Computed values

We ran r2SCAN meta-GGA on Hf2Nb3Si4 in P2_1/c and found that its average volume per atom is 16.4 Å^3/atom. We ran HSE06+MBD-FI (on r2SCAN+rVV10's structures) on PdTeSe in P3m1 (scheme: MBD-FI, parts: layers) and found that its E_exf (HSE06+MBD-FI) is 44.8 meV Å⁻². We ran r2SCANh on MgS in F-43m and found that its formation energy from the elements is -1.68 eV atom⁻¹. When MgS (Fm-3m) is measured, the formation enthalpy is -84.39 kcal/mol (298 K). We ran r2SCAN meta-GGA on the dilute limit of Ti doping in Zr2TaC2 in C2/c and found that its ΔH_sol(Ti) is -0.25 eV, its E_sol(Ti) at the solubility limit is 0.04 eV and its Ti solute misfit volume ΔV is -0.7 Å3.